Simulation summary

Mo4N2H (P-3m1), (01-13) surface / DFT (r2SCAN) / surface energy: 2.74 J/m²
Ga₂ZnFe (P4₂/mnm) / DFT (r2SCAN) / density: 6.90 g/cm³ / energy above competing phases: 43 meV/atom / cohesive energy: 2.99 eV/atom / states at Fermi level: 0.08 per eV per atom
Be₂IrTi (Fm3̄m) / DFT-LDA / volume: 10.9 Å³ per atom
KTiSb (P4/nmm) / DFT (r2SCAN) / calculated band gap: 0.00 eV
SnSr₄Te₅ (C2/m) / r²SCAN+rVV10 / bulk modulus: 38 GPa
BiErO₄ (P2/c) / DFT (r2SCAN) / density: 9.51 g/cm³ / energy above competing phases: -11 meV/atom
VLiK₂Si₂ (P4̄m2) / LAK / energy of formation: 0.09 eV per atom
LiNaTe₆ (P3m1) / r²SCAN+rVV10 / volume: 29.3 Å³ per atom
Ta₃ScO₆ (P6₃/mcm), temperature: 300 / Boltzmann equation in PET-MAD, on a structure that the potential relaxed and DFT didn't / share of the lattice thermal conductivity that is tunnelling between modes at 300 K by the Boltzmann equation in a learned potential: 0.56 % / share of the heat-carrying phonons' scattering that is by four-phonon collisions at 300 K by the Boltzmann equation in a learned potential: 4.9 % / free path beyond which half of the heat is carried at 300 K by the Boltzmann equation in a learned potential: 107.5 nm / lattice thermal conductivity along a at 300 K by the Boltzmann equation in a learned potential: 52.17 W/(m K) / lattice thermal conductivity along b at 300 K by the Boltzmann equation in a learned potential: 52.17 W/(m K) / lattice thermal conductivity along c at 300 K by the Boltzmann equation in a learned potential: 9.10 W/(m K)
Hf₄AlN₅ (P3m1) / DFT (r2SCAN) / contrast of the reflectance between polarisations at 800 nm: 9 points
Ca2FeOsO6 (P21/c) / r²SCAN+U / energy of formation: -2.29 eV per atom
Fe₁₂Dy₂As₇ (P6̄) / DFT (r2SCAN) / energy of formation: -0.31 eV per atom
Cu4Al7TiS16 (R-3m) / DFT (r2SCAN) / energy of formation: -1.02 eV per atom
Hg2SiSe4 (Pc) / r²SCAN+rVV10 / bulk modulus: 38 GPa
Zn₄Si₁₀O₂₃F₂ (P2₁2₁2) / DFT (r2SCAN) / energy of formation: -2.75 eV per atom
ZnHgTe₂ (I4̄2d) / r²SCAN+rVV10 / shear modulus: 19 GPa / Young's modulus: 49 GPa
Zr₃Ba₄O₁₀ (I4/mmm) / DFT (r2SCAN) / calculated least direct gap: 3.87 eV
C₃F (R3̄m), temperature: 300 / Boltzmann equation in r²SCAN+rVV10 / mean lattice thermal conductivity at 300 K by the Boltzmann equation in r2SCAN: 283.21 W/(m K) / mean width of the phonons, as a share of their frequency, in r2SCAN with dispersion forces at 300 K: 0.1 % / share of the lattice thermal conductivity that is tunnelling between modes at 300 K by the Boltzmann equation in r2SCAN: 0.03 %
ScIrB₂O₆ (R3̄), temperature: 300 / hybrid DFT (HSE06) / lattice thermal conductivity along c at 300 K by the Boltzmann equation in HSE06: 18.63 W/(m K)
Zr₂CaO₅ (P2₁/c) / hybrid DFT (HSE06) / net moment: 0.00 μB per atom
Zn₄HgSi₅As₁₀ (P1) / r²SCANh / calculated band gap: 1.85 eV
AlBe₈RuCoSi (R3m) / r²SCAN with the gap of HSE06, with independent particles / film's extinction coefficient k at 365 nm: 2.19 / film's refractive index n at 365 nm: 3.90
Al₂InSb₃ (Cc) / r²SCAN+rVV10 / density: 4.80 g/cm³ / energy above competing phases: 1 meV/atom / cohesive energy: 3.31 eV/atom
Hf₃NiSe₆ (P6₃cm) / r²SCAN+rVV10 / hole mass in the heaviest direction: 1.49 mₑ / holes' distance to the next band at their edge: 0.00 eV / holes' least distance to the next band, among the states near their edge: 0.00 eV / distance from the holes' edge to the other spin's: 0.00 eV
AlZn₂Ir₃ (P3̄m1), spin-orbit: if heavy / the bands' velocities (r²SCAN, with PBEsol's spin-orbit correction) / plasma energy in r2SCAN, with any correction for spin-orbit coupling: 6.34 eV
ZrLu₂O₅ (Cmcm) / r²SCAN, Reuss's bound at 300 K / Reuss bulk modulus at 300 K by r2SCAN: 155.1 GPa
Zn₃HgTe₄ (I4̄2m) / r²SCAN+rVV10 / volume: 29.6 Å³ per atom
SrBa₄O₄ (R3̄m), (101̄7) face / DFT (r2SCAN) / surface energy: 0.33 J/m²
trirutile Al₂TeO₆ / DFT (r2SCAN) / volume: 9.6 Å³ per atom
Pd₇Mg₅Li₁₇Ge₇Te₄ (R3m) / r²SCAN+rVV10 / density: 4.96 g/cm³ / energy above competing phases: 34 meV/atom / cohesive energy: 3.35 eV/atom / states at Fermi level: 0.20 per eV per atom
ScTi3Mo2C6 (R-3m), (10-14) surface / DFT (r2SCAN) / surface energy: 2.35 J/m²
Ca2Cu9Zn8 (R-3m), (11-23) surface / DFT (r2SCAN) / surface energy: 1.25 J/m²